Calculated properties

* ZrNI (R-3m), -1.5% biaxial strain in the (0001) plane: rev-vdW-DF2 hole conductivity effective mass (directional harmonic mean) 0.566 mₑ, strain energy Es 6.532 meV per atom, mean biaxial stress (tension positive) -3.385 GPa
* cubic CsPbF3 (Pm-3m): r2SCAN+D3(BJ) (remark: doubtful) hole conductivity effective mass (directional harmonic mean) 0.357 mₑ
* monoclinic Mg2SnGeN4 (Pc), +2% biaxial strain parallel to (001): mBJ hole conductivity effective mass (directional harmonic mean) 0.779 mₑ
* ZnTe (F-43m): DFT-r2SCAN hole conductivity effective mass (directional harmonic mean) 0.228 mₑ; vs experiment: hole mass 0.6 m_e (zincblende)
* MgCd4ZnS6 (P3m1), -2.4% biaxial strain in the (10-10) plane: DFT-r2SCAN hole conductivity effective mass (directional harmonic mean) 0.545 mₑ, strain energy Es 7.968 meV per atom, mean biaxial stress (tension positive) -2.103 GPa
* orthorhombic zinc germanium nitride (Pna21), -2% biaxial strain parallel to (001): PBE+D3 hole conductivity effective mass (directional harmonic mean) 0.480 mₑ, strain energy Es 11.23 meV per atom, mean biaxial stress (tension positive) -7.915 GPa
* WMoO6 (Cmm2), -1% uniaxial strain along [100]: DFT-PBE (remark: doubtful) hole conductivity effective mass (directional harmonic mean) 1.672 mₑ
* monoclinic tetraphosphorus pentasulfide (P21/m), +1.5% axial strain in the [001] direction: r2SCAN+D3(BJ) (remark: doubtful) hole conductivity effective mass (directional harmonic mean) 1.861 mₑ
* triclinic Al12P6As3BiSb2 (P1): DFT-r2SCAN hole conductivity effective mass (directional harmonic mean) 0.261 mₑ
* orthorhombic BST50 (Imm2): DFT-PBE (remark: doubtful) hole conductivity effective mass (directional harmonic mean) 1.241 mₑ
* orthorhombic WMo3S8 (Pmm2), -2% biaxial strain parallel to (010): GFN1-xTB (tight binding) (remark: doubtful: it relaxed to a cell whose proportions differ from the given one's by over 8%) hole conductivity effective mass (directional harmonic mean) 1.045 mₑ, strain energy Es 9.104 meV per atom, mean biaxial stress (tension positive) -4.280 GPa
* hexagonal ZrSiC2 (P63mc): DFT-PBE hole conductivity effective mass (directional harmonic mean) 0.230 mₑ, GH 46.92 GPa, VRH Young's modulus 128.0 GPa, C11 263.9 GPa, C12 86.27 GPa
* tetragonal BaSr2Hf3O9 (P4/mmm): DFT-r2SCAN (remark: doubtful) hole conductivity effective mass (directional harmonic mean) 1.312 mₑ
* Cd2SnGeO6 (R3): DFT-PBEsol hole conductivity effective mass (directional harmonic mean) 2.018 mₑ
* orthorhombic SrAl2ZrO6 (Imm2), -0.8% biaxial strain parallel to (001): RPBE (remark: doubtful) hole conductivity effective mass (directional harmonic mean) 1.311 mₑ
* tetragonal MgHgI4 (P-4m2): r2SCAN+rVV10 hole conductivity effective mass (directional harmonic mean) 0.849 mₑ
* rhombohedral In3ScO6 (R3), using the In3GaO6 cell parameters: DFT-PBE (remark: doubtful) hole conductivity effective mass (directional harmonic mean) 2.013 mₑ
* cubic LiPb2O6I (Fm-3m), +1.5% biaxial strain parallel to (111): DFT-PBE (remark: doubtful) hole conductivity effective mass (directional harmonic mean) 1.717 mₑ
* cubic perovskite strontium titanate, +2% biaxial strain in (001), no Poisson relaxation: DFT-r2SCAN (remark: doubtful) hole conductivity effective mass (directional harmonic mean) 1.229 mₑ
* cubic barium chloride (Fm-3m), +1.5% axial strain along [001] at fixed cross-section: DFT-PBEsol hole conductivity effective mass (directional harmonic mean) 1.135 mₑ, strain energy Es 0.927 meV per atom, uniaxial normal stress (compression negative) 0.824 GPa
* alpha-silicon nitride, -1.2% axial strain in the [0001] direction: DFT (LDA) hole conductivity effective mass (directional harmonic mean) 1.293 mₑ
* Sc3InN4 (R-3m): r2SCAN+D3(BJ) hole conductivity effective mass (directional harmonic mean) 0.409 mₑ
* rhombohedral Mg3Zn2O5 (R-3m), +1.5% axial strain in the [0001] direction: DFT-PBE hole conductivity effective mass (directional harmonic mean) 1.183 mₑ, strain energy Es 1.836 meV per atom, uniaxial normal stress (compression negative) 4.168 GPa
* rhombohedral Ba4PdO6 (R-3c): DFT-r2SCAN hole conductivity effective mass (directional harmonic mean) 1.380 mₑ